Compound & Symmetry & Method & Remark & Calculated absorption threshold measured from the band-gap energy [eV] & Threshold energy for direct absorption of 10 per micrometer [eV] & Optical absorption coefficient for vertical transitions at a wavelength of 589 nm [per μm] & Theoretical maximum power conversion efficiency of a 0.5 μm thick solar cell from direct absorption [%] \\
\hline
palladium(IV) oxide & Pnnm & r2SCAN shifted to the HSE06 gap & - & 0.47 & 2.00 & 28 & 17.6 \\
Cs2CuCl2F4 & I4/mmm & r2SCAN shifted to the HSE06 gap & - & 0.90 & 3.82 & 0.00 & 0.7 \\
Cu2In2O5 & P2/c & r2SCAN shifted to the HSE06 gap & - & 0.42 & 3.22 & 0.00 & 5.2 \\
Na3Y3MnS8 & R-3m & r2SCAN shifted to the HSE06 gap & - & 0.33 & 1.90 & 11 & 24.0 \\
SrIr2P2 & P3221 & r2SCAN shifted to the HSE06 gap & - & 0.00 & 0.78 & 57 & 19.7 \\
Tl2CaCeSe4 & P2/m & r2SCAN+rVV10 shifted to the HSE06 gap & - & 0.86 & 2.16 & 7.9 & 11.9 \\
Tl2PtBr2Cl4 & I4/mmm & r2SCAN+rVV10 shifted to the HSE06 gap & - & 0.95 & 3.35 & 0.00 & 6.4 \\
RbNaCeS3 & P21/m & r2SCAN+rVV10 shifted to the HSE06 gap & - & 0.24 & 2.63 & 0.00 & 13.1 \\
Sn2OBr2 & C2/m & r2SCAN+rVV10 shifted to the HSE06 gap & - & 0.21 & 2.66 & 0.00 & 13.8 \\
InGaSn2S5 & Cmc21 & r2SCAN+rVV10 shifted to the HSE06 gap & - & 0.77 & 2.31 & 2.2 & 15.1 \\
bismuth diselenide & C2/m & r2SCAN shifted to the HSE06 gap with spin–orbit coupling & - & 0.14 & 1.29 & 44 & 19.3 \\
Hg2SnSiP4 & I-4 & r2SCAN shifted to the HSE06 gap & - & 0.13 & 2.18 & 8.3 & 29.2 \\
vanadium(IV) oxide & C2/m & r2SCAN+U shifted to the HSE06 gap & - & 0.00 & 2.68 & 4.6 & 24.4 \\
CsCeAgS3 & Cmcm & r2SCAN+rVV10 shifted to the HSE06 gap & - & 0.23 & 2.28 & 1.6 & 18.4 \\
UZr2S6 & P-31m & r2SCAN+rVV10 shifted to the HSE06 gap & - & 0.28 & 2.18 & 2.7 & 21.3 \\
Ga2TeSeS & Cc & r2SCAN+rVV10 shifted to the HSE06 gap & - & 0.12 & 3.20 & 0.00 & 8.8 \\
K3USn2Se6 & C2/m & r2SCAN+rVV10 shifted to the HSE06 gap & - & 0.27 & 2.05 & 12 & 25.1 \\
Th3As2N2 & C2/m & r2SCAN shifted to the HSE06 gap & - & 0.42 & 1.62 & 21 & 20.3 \\
Cs3Tb2DyTe6 & C2/m & r2SCAN+rVV10 shifted to the HSE06 gap & 4f levels left out & 0.91 & 2.86 & 0.00 & 4.6 \\
AuCr3O8 & C2/m & r2SCAN+U shifted to the HSE06 gap & - & 0.06 & 2.44 & 0.00 & 16.2 \\
AuIrF6 & P-1 & r2SCAN shifted to the HSE06 gap & - & 0.03 & 1.68 & 45 & 29.3 \\
Cs2SeS2 & Cmc21 & r2SCAN+rVV10 shifted to the HSE06 gap & - & 0.09 & 3.18 & 0.00 & 16.8 \\
TlIBr & I4/mmm & r2SCAN shifted to the HSE06 gap with spin–orbit coupling & - & 0.36 & 2.67 & 0.00 & 12.6 \\
NaIrF6 & C2/m & r2SCAN shifted to the HSE06 gap & - & 0.01 & 5.15 & 4.0 & 8.8 \\
CeRhSi & Pnma & r2SCAN shifted to the HSE06 gap & - & 0.08 & 0.40 & 60 & 4.0 \\
KMn2PdBr8 & P-1 & r2SCAN+U+rVV10 shifted to the HSE06 gap & - & 0.07 & 1.78 & 25 & 31.0 \\
BaSn3S6 & P21/m & r2SCAN+rVV10 shifted to the HSE06 gap & - & 0.30 & 1.57 & 10 & 23.9 \\
V9O17 & P-1 & r2SCAN+U shifted to the HSE06 gap & - & 0.19 & 1.28 & 26 & 24.6 \\
BeAsH & Pmc21 & r2SCAN shifted to the HSE06 gap & - & 1.34 & 3.32 & 0.80 & 6.3 \\
HgRuF6 & P-1 & r2SCAN shifted to the HSE06 gap & - & 0.06 & 2.45 & 2.9 & 15.8 \\
dicesium pentasulfide & P212121 & r2SCAN+rVV10 shifted to the HSE06 gap & - & 0.03 & 3.11 & 0.00 & 7.8 \\
Cs2La2US6 & C2/m & r2SCAN+rVV10 shifted to the HSE06 gap & - & 0.78 & 4.53 & 0.00 & 1.9 \\